Simulation summary

According to LDA on r2SCAN+rVV10 geometries, an interstitial O at the 180° domain wall on (010) in polar orthorhombic (Pca21) Hf0.5Zr0.5O2 (with the tetragonal pattern kept and the polar layers in register, cations ordered in planes that alternate along c, charge -2, defect at (0, 0, 0.5) of the non-polar parent's cell, one defect per 53 Å² of wall) (remark: not checked against measurements; the defect partly reverses its neighbours; the defect changes its form as the wall passes; uncorrected for its images' field, which can attract the wall) has an abs(ΔE) between the two domains of 0.001 eV.
At the HSE06 on r2SCAN+rVV10 geometries level, a vacancy of O at the head-to-tail 90° domain wall on (011) in polar orthorhombic (Pca21) HfO2 (a twin that exchanges b and c, by the operation (a,c,b), charge 0, defect at (0.25, 0.75, 0.75) of the non-polar parent's cell, 3-fold O site, one defect per 74 Å² of wall) (remark: not checked against measurements) shows an abs(ΔE) between the two domains of 0.000 eV.
At the HSE06 on r2SCAN+rVV10 geometries level, Al in place of Hf paired with a vacancy of O at the 180° domain wall on (010) in polar orthorhombic (Pca21) HfO2 (with the tetragonal pattern kept and the polar layers in register, charge +1, defect at (0, 0, 0) and (0.25, -0.25, 0.25) of the non-polar parent's cell, 3-fold O site, one defect per 53 Å² of wall) (remark: not checked against measurements; the defect partly reverses its neighbours; uncorrected for its images' field, which can attract the wall) shows an abs(ΔE) between the two domains of 0.607 eV.
According to LDA on r2SCAN+rVV10 geometries, La dopant on the Hf site at the 180° (010) domain wall in orthorhombic Pca2_1 Hf0.5Zr0.5O2 (with the tetragonal pattern kept and the polar layers in register, cations ordered in planes that alternate along c, at -2% biaxial strain across the polar axis, charge -1, defect at (0, 0, 0) of the non-polar parent's cell, one defect per 53 Å² of wall) (remark: not checked against measurements; the periodic cell distorts the wall's potential step; uncorrected for its images' field, which can attract the wall) has an abs(ΔE) between the two domains of 0.033 eV.
At the PBEsol on r2SCAN+rVV10 geometries level, La on the Hf sublattice paired with a missing O atom at the 180° ferroelectric domain wall on (100) in polar orthorhombic (Pca2₁) HfO2 (with the tetragonal pattern reversed and the polar layers in register, charge +1, defect at (0, 0, 0) and (-0.25, -0.25, -0.25) of the non-polar parent's cell, 3-fold O site, one defect per 51 Å² of wall) (remark: not checked against measurements; the defect changes its form as the wall passes; uncorrected for its images' field, which can attract the wall) shows an abs(ΔE) between the two domains of 1.433 eV.